Calculated properties

| Formula | Symmetry | System | Method | Remark | Lowest resonant phonon-scattering frequency (sharp or broad, from the scattering phase shifts) [THz] |
|---|---|---|---|---|---|
| 3C-CSi | - | Sn-for-C substitution, zero net charge | r²SCAN + T-matrix | not checked against measurements | 4.0 |
| ZnInGaO4 | R3m | Al on Zn's site, ordered model, charge +1 | PBEsol (partly with r²SCAN force constants) + T-matrix | not checked against measurements; the defect's scattering is probably a little low; a charged defect's resonance can depend on the cell's size; the real, disordered material conducts heat much less well | 4.6 |
| monoclinic HfO2 | - | Fe-for-Hf substitution, net charge: -1, number of unpaired electrons: 5 | HSE06 (partly with r²SCAN force constants) + T-matrix | not checked against measurements; the defect's scattering is probably a little low; a charged defect's resonance can depend on the cell's size; leaves out scattering by the defect's spin or reorientation; the host's anharmonic force constants fit less well than usual | 7.5 |
| alpha-Al2O3 | R-3c | Be-for-Al substitution, net charge -1, off-centre Be in the optimised geometry | HSE06 (partly with r²SCAN force constants) + T-matrix | not checked against measurements; the defect's scattering is probably a little low; a charged defect's resonance can depend on the cell's size | 6.6 |